Q: What does DFT (PBEsol) give for La6IrO12 (R-3) (+1.6% uniaxial strain along [0001])?
A: The lowest Γ-point phonon frequency excluding acoustic modes (imaginary reported as negative) is 84.23 cm-1.

Q: What does DFT (PBEsol) give for hafnium zirconium titanium nitride (HfZrTiN3) (P63mc)?
A: The atomic volume is 10.9 A^3/atom.

Q: What does DFT (PBEsol) give for silver indium chloride (AgInCl4) (I-4) (at 3 gigapascals)?
A: The static dielectric constant κ is 6.4.

Q: What does DFT-LDA give for Ta2Co3Ni (R-3m)?
A: The density of electronic states g(E) within roughly 0.4 eV on either side of the Fermi level is 1.355 states/eV per atom.

Task: estimate the HSE06 hybrid DFT result for strontium oxide (SrO2) (Immm) (at 7.5 gigapascals).
Answer: maximum first-shell Sr–neighbour separation r_max 2.511 Å and relative volume variation -7.547 %

Q: What does HSE06 hybrid DFT give for intermetallic Ir2CdGa (P4/mmm)?
A: The bulk elastic modulus is 205 GPa.

Task: estimate the r2SCAN+rVV10 result for intermetallic Ni2Sn3 (P-3m1) (same cell size and shape as Ni2In3).
Answer: density of electronic states g(E) within roughly 0.2 eV on either side of the Fermi level 0.464 states/eV per atom

Task: estimate the HSE06 hybrid DFT result for TaW3Si2C6 (P3m1).
Answer: heat of formation 0.36 eV atom⁻¹

Q: What does r2SCAN+D3(BJ)-ATM give for TiAgCuFr2Te4 (C222)?
A: The atomic volume is 34.8 A^3/atom.

Q: What does r2SCAN meta-GGA give for BaSiF6 (Fm-3m)?
A: The computed energy band gap is 7.77 eV.

Q: What does DFT-LDA give for Rb5CuSb2 (R-3m)?
A: The computed direct band gap is 0.647 eV.

Task: estimate the DFT (PBEsol) result for AlB2-type HfB2 (remark: doubtful).
Answer: room-temperature resistivity 4.7 μΩ cm
Measurements on it find a resistivity of 10 μΩ cm.

Q: What does DFT (PBEsol) give for BeAlGaTe3Se (P1)?
A: The conduction-band effective mass is 0.35 m0.

Q: What does PET-OMat-S (machine-learned potential) give for TiV (Imma)?
A: The atomic volume is 15.3 A^3/atom.

Q: What does GAM give for intermetallic Ti2Ag (I4/mmm) (+1% uniaxial strain parallel to [100])?
A: The atomic volume is 17.8 A^3/atom.

Task: estimate the DFT (PBEsol) result for yttrium rhodium hydride (YRhH6) (R-3m).
Answer: elastic stiffness coefficient c13 47.89 GPa, elastic stiffness coefficient c33 129.7 GPa, elastic stiffness coefficient c44 42.54 GPa, ν_H 0.248, v_L (polycrystal) 5.388 km s⁻¹ and transverse sound velocity v_t of the polycrystalline aggregate 3.120 km s⁻¹